## WNb2CN2 [C2]
DFT-PBEsol results
ΔH_f: -0.9 eV per atom

## lead zinc tin telluride (Pb4ZnSnTe6) [P-3m1]
r2SCAN+SOC results
remark: doubtful: it includes the strain energy of another functional's geometry
ΔH_f: -0.3 eV per atom

## HfBrCl [P4/nmm]
TPSS results
remark: doubtful: it includes the strain energy of another functional's geometry
ΔH_f: -0.6 eV per atom

## Ti-Ta-Ru compound TiTaRu4 [F-43m]
MACE-MPA-0 (machine-learned potential) results
ΔH_f: -0.1 eV per atom

## Li2TaAsO6 [R-3]
DFT-PBE results
ΔH_f: -2.1 eV per atom

## mercury indium selenide [Aem2]
MACE-MPA-0 (machine-learned potential) results
ΔH_f: -0.5 eV per atom

## barium vanadium nickel oxide (Ba5V3Ni2O15) [P-3m1]
PBE+U results
ΔH_f: -2.6 eV per atom

## Er-Cr-Cu compound Er2Cr3Cu [Cmmm]
DFT-PBE results
ΔH_f: 0.3 eV per atom

## Eu3Ir4Pb4 [I-43m]
PBE+U results
ΔH_f: -0.2 eV per atom

## Ga4N3P [Imm2]
PBEsol+D3(BJ) results
remark: doubtful: it includes the strain energy of another functional's geometry
ΔH_f: -0.1 eV per atom

## indium gallium telluride (In2GaTe4) [P3m1]
vdW-DF-C09 results
ΔH_f: -0.2 eV per atom

## Al5AsSb4 [Imm2]
DFT-PBE results
ΔH_f: -0.2 eV per atom

## ordered Hf0.5Zr0.5N [C2/m]
DFT-PBEsol results
ΔH_f: -2.0 eV per atom

## indium scandium aluminum nitride (InScAlN3) [P3m1]
WC results
remark: doubtful: it includes the strain energy of another functional's geometry
ΔH_f: -1.2 eV per atom

## indium silver oxide (InAg7O4) [C2/m]
DFT-PBE results
ΔH_f: -0.1 eV per atom

## ordered In0.5Ga0.25Al0.25P [R3m]
DFT-PBEsol results
ΔH_f: -0.3 eV per atom